First-principles data

compound; symmetry; system; theory; result
BSb3N; P321; -; r2SCAN, from the optical spectrum; ħω_p (Drude) 2.71 eV
cubic rubidium niobate; Fd-3m, #227; -; r²SCAN; E_f -2.69 eV atom⁻¹
monoclinic Pm2GeO5; P2_1/c, #14; temperature: 300; HSE06; κ_L along c at 300 K (HSE06, phonon BTE) 2.50 W m-1 K-1
(201) tetragonal Sc-Cu-In compound Sc2Cu2In surface; P4/mbm, #127; -; r²SCAN; surface energy σ 1.34 J m-2